## Ru(CH2CHCHCH2)(PhEt) adsorbed on Ru(0001) precovered with 3.8 NH per nm², 1.59 nm² cell, PhEt: ethylbenzene
rev-vdW-DF2 results
q_ads (Bader): -0.45 e
work function shift upon adsorption: -0.59 eV
wavenumber of the stiffest harmonic adsorbate mode: 3090 1/cm

## CH2CC(ads) on NiSi(111) with Ni/Si termination
rev-vdW-DF2 results
q_ads (Bader): -2.50 e
work function shift on adsorption at 1 adsorbate per 1.16 nm²: -0.22 eV
wavenumber of the stiffest harmonic adsorbate mode: 3011 1/cm

## H2 on C6H6-precovered Mo(110) (1.1 C6H6/nm²), cell cross-section 1.75 nm^2
rev-vdW-DF2 results
q_ads (Bader): -0.17 e
work function shift upon adsorption: -0.06 eV
wavenumber of the stiffest harmonic adsorbate mode: 2552 1/cm

## H2 adsorbed on chlorinated rutile TiO2(110) with 2.6 terminal and 2.6 bridging Cl per nm², intact molecule, surface coverage 0.87 nm^-2
r²SCAN+rVV10 results
adsorbate net charge from Bader analysis: 0.02 e
vacuum level shift upon adsorption: -0.07 eV